First-principles data

At the HSE level, Mg on the B site next to a B vacancy defect (Mg_B–Vac_B) in c-BN (charge -1, spin 1/2, about C1 symmetry, nucleus: B with 4 N at 1.51 to 1.58 Å, 1.51 Å from the atom with the most spin) (remark: the ground state is unsure; in a test radical the isotropic part was over 25% off the all-electron value) shows a principal ¹¹B hyperfine coupling constant of smallest magnitude of -13.1 MHz, a middle ¹¹B hyperfine tensor eigenvalue (ordered by magnitude) of -20.7 MHz, a ¹¹B hyperfine tensor eigenvalue of largest magnitude of -21.6 MHz and a core spin-polarisation contribution to the ¹¹B Fermi contact term of 1.98 MHz.